Computed values

At the PBE level, Ni2InSn (Fm-3m, no. 225) (-2% biaxial strain in the (001) plane) shows a ρ of 9.290 g/cm^3, a mean nearest-neighbour distance of 2.733 Å, a min. In–1NN distance of 2.733 Å, a maximum first-shell In–neighbour separation r_max of 2.733 Å and a lattice strain Δd/d0 of the (001) planes of 2.917 %.
At the PBEsol level, CsKAgInCl6 (P42/mmc) shows a ρ of 3.624 g/cm^3, a mean nearest-neighbour distance of 2.747 Å, a unit cell dimension a of 7.350 Å and a c lattice constant of 10.30 Å.
According to rev-vdW-DF2, FeBr3 (R-3, no. 148) (remark: not the ground state) has a ρ of 4.547 g/cm^3, a mean nearest-neighbour distance of 2.547 Å, a unit cell dimension a of 6.387 Å, a c lattice constant of 18.33 Å and a mean distance d_avg of the 6 nearest atoms from the Fe site of 2.547 Å. Experiment gives it a density of 4.5 g/cm³ (hexagonal) and a = 6.42, c = 18.4 Å (α-TiCl3 type, X-ray diffraction).
At the PBE level, SnSi5 (P3m1) shows a ρ of 3.157 g/cm^3, a mean nearest-neighbour distance of 2.400 Å, a unit cell dimension a of 3.999 Å, a c lattice constant of 9.843 Å and a mean distance d_avg of the 4 nearest atoms from the Sn site of 2.549 Å.
At the PBE level, Ba2PbHfO6 (P4/mmm, no. 123) shows a ρ of 8.081 g/cm^3, a mean nearest-neighbour distance of 2.283 Å, a unit cell dimension a of 6.029 Å, a c lattice constant of 4.276 Å and a mean distance d_avg of the 5 nearest atoms from the Hf site of 2.090 Å.
At the PBE level, Hf2CN (P-3m1, no. 164) shows a ρ of 13.07 g/cm^3, a mean nearest-neighbour distance of 2.293 Å, a unit cell dimension a of 3.194 Å, a c lattice constant of 5.509 Å and a mean distance d_avg of the 6 nearest atoms from the Hf site of 2.302 Å.
At the PBEsol level, In2CO (P-6m2, no. 187) shows a ρ of 6.973 g/cm^3, a mean nearest-neighbour distance of 2.235 Å, a unit cell dimension a of 3.870 Å, a c lattice constant of 4.730 Å and a mean distance d_avg of the 5 nearest atoms from the In site of 2.287 Å.
At the PBE+D3(BJ) level, ScB3N4 (P-6m2, no. 187) shows a ρ of 2.624 g/cm^3, a mean nearest-neighbour distance of 1.645 Å, a unit cell dimension a of 2.849 Å, a c lattice constant of 12.01 Å and a mean distance d_avg of the 3 nearest atoms from the Sc site of 1.645 Å.
At the PBEsol level, AlVRe2 (F-43m, no. 216) (+3% uniaxial strain along [001]) shows a ρ of 13.28 g/cm^3, a mean nearest-neighbour distance of 2.635 Å, a min. Al–1NN distance of 2.635 Å, a maximum first-shell Al–neighbour separation r_max of 2.635 Å and a mean lateral strain ε_lat of -1.252 %.
According to PBE+D3(BJ), In2Te3 (R-3m, no. 166) has a ρ of 6.823 g/cm^3, a mean nearest-neighbour distance of 2.950 Å, a unit cell dimension a of 4.286 Å, a c lattice constant of 28.11 Å and a mean distance d_avg of the 6 nearest atoms from the In site of 3.016 Å. When In2Te3 (R-3m) is measured, a = 4.27, c = 29.65 Å (tetradymite type, high-pressure phase). When In2Te3 (F-43m) is measured, the density is 5.798 g/cm³ (X-ray).
According to PBEsol, alpha-Mg3Bi2 (P-3m1, no. 164) has a ρ of 5.924 g/cm^3, a mean nearest-neighbour distance of 2.955 Å, a unit cell dimension a of 4.656 Å, a c lattice constant of 7.328 Å and a mean distance d_avg of the 7 nearest atoms from the Bi site of 3.018 Å. Experimentally, it has a density of 5.945 g/cm³ (298 K) and a = 4.64, c = 7.4 Å.
At the LDA level, RuTi (Pm-3m) shows a ρ of 8.951 g/cm^3, a mean nearest-neighbour distance of 2.618 Å, a unit cell dimension a of 3.023 Å and a mean distance d_avg of the 8 nearest atoms from the Ti site of 2.618 Å. As measured, it has a = 3.067 Å (B2).
At the PBE level, ordered Hf0.5Zr0.5GeO4 (I-4m2, no. 119) shows a ρ of 6.279 g/cm^3, a mean nearest-neighbour distance of 1.826 Å, a unit cell dimension a of 6.744 Å, a c lattice constant of 6.314 Å and a mean distance d_avg of the 4 nearest atoms from the Ge site of 1.764 Å.
According to PBE, Ti2W2C3N (Fmm2) has a ρ of 10.11 g/cm^3, a mean nearest-neighbour distance of 2.167 Å, a unit cell dimension a of 5.597 Å, a b of 5.868 Å, a c lattice constant of 10.27 Å and a mean distance d_avg of the 6 nearest atoms from the Ti site of 2.227 Å.
At the PBE level, Sn (Fm-3m) shows a ρ of 7.039 g/cm^3, a mean nearest-neighbour distance of 3.409 Å, a unit cell dimension a of 4.820 Å and a mean distance d_avg of the 12 nearest atoms from the Sn site of 3.409 Å. Experiment gives Sn (white tin (β, body-centred tetragonal), I41/amd) a density of 7.3 g/cm³.
At the PBE level, Ti4ZnGaC2 (P-6m2, no. 187) shows a ρ of 5.249 g/cm^3, a mean nearest-neighbour distance of 2.300 Å, a unit cell dimension a of 3.067 Å, a c lattice constant of 13.61 Å and a mean distance d_avg of the 6 nearest atoms from the Ga site of 2.843 Å.